Computed values

We ran DFT (PBEsol) on AgCuAl2Se4 (space group Amm2, orthorhombic) and found that its θD from elastic constants is 243.1 K. When AgSi2As3 (space group Cc, monoclinic) is calculated with PET-MAD-S 1.6 (machine-learned potential), the θD from elastic constants is 294.2 K. We ran EAM (force field) on TaTiWMo5 (space group P42/mmc, tetragonal) and found that its θD from elastic constants is 403.0 K. We ran PET-OMat-S (machine-learned potential) on B5PAs2Sb2 (space group Imm2) and found that its θD from elastic constants is 575.2 K.